{"compound": "Cu₃CdTi₄O₁₂", "space_group": "Im-3", "system": "lattice parameters and atomic positions from r2SCAN+D3", "method": "HSE06", "remark": "on the structure from r²SCAN+D3", "clamped-ion dielectric permittivity ε(∞)": 6.00}
{"compound": "Bi3FeMo2O12", "space_group": "C2/c", "method": "PBE", "clamped-ion dielectric permittivity ε(∞)": 6.10}
{"compound": "alpha-Bi₂O₂(SeO₃)", "space_group": "Aem2", "system": "r2SCAN-D4 optimized structure", "method": "r2SCAN", "clamped-ion dielectric permittivity ε(∞)": 4.73}
{"compound": "NaBrO₃", "space_group": "P2₁3", "method": "PBE0", "clamped-ion dielectric permittivity ε(∞)": 2.48}